tetragonal dirubidium manganese tetrachloride (I4/mmm, #139) | r²SCAN+U+rVV10 | rms vibrational amplitude of rubidium in the c direction at 298 K 0.135 angstrom | u_rms,⊥c(Rb, 298 K) 0.175 angstrom | rms vibrational amplitude of manganese in the c direction at 298 K 0.127 angstrom | u_rms,⊥c(Mn, 298 K) 0.110 angstrom | rms vibrational amplitude of chlorine in the c direction at 298 K 0.149 angstrom | u_rms,⊥c(Cl, 298 K) 0.160 angstrom